Computed values

[DFT-HSE06] Ba3CaAu2O4Cl2 (Pm, #6): θD from elastic constants = 194.1 K
[DFT-HSE06] GaAl2P3 (Cc, #9): θD from elastic constants = 515.0 K
[PET-OMat-S (machine-learned potential)] Mg4TeSeS10 (P-1, #2): θD from elastic constants = 311.9 K
[PET-OMat-S (machine-learned potential)] KAgHfS3 (Cmcm, #63): θD from elastic constants = 199.8 K
[MACE-MPA-0 (machine-learned potential)] InAl4P4As (Imm2, #44): θD from elastic constants = 417.8 K
[PET-OMat-S (machine-learned potential)] Sr3AlGaAs4 (Cm, #8): θD from elastic constants = 205.9 K
[DFT-PBEsol] SrPt2In2 (C2/m): θD from elastic constants = 183.2 K
[DFT-r2SCAN] NbAu5 (P2/m, #10): θD from elastic constants = 169.9 K
[PET-OMat-S (machine-learned potential)] Ti3InAl4N8 (P3m1, #156): θD from elastic constants = 624.8 K
[PET-OMat-S (machine-learned potential)] InFe3Ir4O14 (R-3m, #166) (remark: not the ground state): θD from elastic constants = 443.7 K
[DFT-PBEsol] TaAuZn2 (Cmmm, #65): θD from elastic constants = 267.0 K
[DFT-PBEsol] PdSnSe2 (R-3m, #166): θD from elastic constants = 242.7 K